Formula, Case, Theory, Remark, Core-level Cu 2p3/2 binding-energy shift (relative to Cu bonded to 2 N in gaseous [Cu(iPr-amd)]2) [eV], Initial-state part of the Cu 2p3/2 shift (relative to Cu bonded to 2 N in gaseous [Cu(iPr-amd)]2) [eV], Final-state (screening) part of the Cu 2p3/2 shift (relative to Cu bonded to 2 N in gaseous [Cu(iPr-amd)]2) [eV]
hydroxyl-covered (0001) face of alpha-Al2O3 bearing 15.3 bridged OH groups per square nanometre, "Cu atom (in C8H17Cu2N2; bonded to N and Cu, and to O of the surface; one of 2 alike) of the adsorbed product of the step O-H* + [Cu(iPr-amd)]2 → O-Cu2(iPr-amd)* + HiPr-amd (iPr-amd = N,N'-diisopropylacetamidinato), coverage 0.73 per nm²", r2SCAN ΔSCF on r2SCAN+rVV10 geometries, not checked against measurements; the product may have lower forms; less sure for a transition metal in a compound, -0.86, -0.29, -0.57